Calculated properties

r2SCAN+D3(BJ)-ATM predicts that YAgHfS4 in Imma (remark: doubtful: it includes the strain energy of another functional's geometry) has an E_form of -1.76 eV/atom.
DFT-PBEsol gives a S dopant on an O site (S_{O}) in SrRuOsO6 in P312 (16.7% S doping) a calculated energy gap between occupied and unoccupied states of 0.000 eV.
DFT-r2SCAN gives the (110) surface of YScInAl in F-43m (10.0 Å film) a surface energy γ of 1.05 J m⁻².
r2SCAN+D3(BJ)-ATM gives the (11-20) RbLiPdF6 surface in P312 (10.5 Å thick layer) a valence band maximum below the vacuum level of 7.61 eV.